Simulation summary

Calculations on Bi1 Ca1 K1 O5 Sr1 (space group Imm2) with PBEsol (remark: doubtful: the cell and its end members may not have kept one structure) yield an energy of mixing from KSr2BiO5 and KCa2BiO5 in the Immm structure of 7.681 meV/atom.